Simulation summary

| formula | functional | remark | result |
|---|---|---|---|
| free-standing 1T-SnS₂ monolayer with O at the S site | HSE06 | not checked against measurements | neutral formation energy from O₂ gas and α-S -1.25 eV |
| single O atom adsorbed on free-standing pentagonal PdS₂ monolayer | HSE06 | a hybrid suits the metal reservoir poorly; not checked against measurements | defect formation energy in the neutral charge state, with the chemical potential set by O₂ gas -0.83 eV |
| out-of-plane pair of neighboring O_Se substitutions in unsupported monolayer 2H-WSe₂ | rev-vdW-DF2 | not checked against measurements | neutral defect formation energy referenced to O₂ gas and solid Se -3.86 eV |
| gold atom replacing tungsten in a free-standing 2H-WS₂ monolayer | rev-vdW-DF2 | not checked against measurements | defect formation energy at q = 0 with bulk fcc Au and bcc W reservoirs 6.68 eV |
| single Mo atom adsorbed on a free-standing 2H-MoS₂ monolayer at +2% biaxial strain | rev-vdW-DF2 | the same atoms are lower as another defect; not checked against measurements | E_form (neutral, bcc Mo reference) 4.46 eV; formation energy of the neutral defect under Mo-rich conditions 4.46 eV; formation energy of the neutral defect under S-rich conditions 7.10 eV |
| F on Se's site in free-standing monolayer 2H-MoSe2 | r2SCAN+rVV10 | not checked against measurements | neutral defect formation energy referenced to F₂ gas and solid Se -0.86 eV |
| an adatom of P on free-standing monolayer h-BN | rev-vdW-DF2 | not checked against measurements | formation energy when neutral (from black P) 3.49 eV |
| 1T-HfS₂ (monolayer, free-standing), defect: F adatom | HSE06 | depends on the cell's size; not checked against measurements | defect formation energy in the neutral charge state, with the chemical potential set by F₂ gas -1.15 eV |
| free-standing 1T-PtSe₂ monolayer with Co at the Pt site | HSE06 | a hybrid suits the metal reservoir poorly; not checked against measurements | formation energy when neutral (from hcp Co and fcc Pt) 1.07 eV |
| 2V_Se (adjacent, same sublayer) in free-standing monolayer 1T-ZrSe₂ | rev-vdW-DF2 | depends on the cell's size; not checked against measurements | E_f(q = 0), referenced to bulk Se 4.64 eV; formation energy of the neutral defect under Zr-rich conditions 0.74 eV; formation energy of the neutral defect under Se-rich conditions 4.64 eV |
| O on As's site in free-standing monolayer arsenene (buckled honeycomb) | HSE06 | depends on the cell's size; not checked against measurements | neutral defect formation energy referenced to O₂ gas and solid As -0.06 eV; formation energy when neutral (with As from the monolayer itself and the rest from the elements) -0.09 eV |
| substitutional O on the S site in freestanding GaS monolayer | HSE06 | not checked against measurements | neutral formation energy from O₂ gas and α-S -1.14 eV |
| Ge_Sn in a puckered SnS single layer without substrate | r2SCAN+rVV10 | a lower bound, as the guest's own compounds aren't counted; not checked against measurements | neutral dopant formation energy in Sn-rich conditions with diamond-structure Ge as the dopant reference 0.49 eV; neutral dopant formation energy in S-rich conditions with diamond-structure Ge as the dopant reference -0.28 eV |
| Mo vacancy (V_Mo) in an unsupported 2H-MoTe₂ monolayer | r2SCAN+rVV10 | not checked against measurements | E_form (neutral, bcc Mo reference) 3.90 eV; formation energy of the neutral defect under Mo-rich conditions 3.90 eV; formation energy of the neutral defect under Te-rich conditions 3.23 eV |
| free-standing 1T-PtS₂ monolayer with Ni at the Pt site | rev-vdW-DF2 | a lower bound, as the guest's own compounds aren't counted; not checked against measurements | E^f(q = 0) at the Pt-rich limit, Ni chemical potential set by bulk fcc Ni 0.45 eV; E^f(q = 0) at the S-rich limit, Ni chemical potential set by bulk fcc Ni -0.54 eV |
| Te at the Se site of monolayer PdSe₂ in the pentagonal phase (free-standing) | rev-vdW-DF2 | not checked against measurements | q = 0 formation energy w.r.t. solid Te and solid Se 0.11 eV |
| vacancy of N in free-standing monolayer ZrNCl (β) | rev-vdW-DF2 | depends on the cell's size; not checked against measurements | defect formation energy in the neutral charge state, with the chemical potential set by N₂ gas 3.14 eV |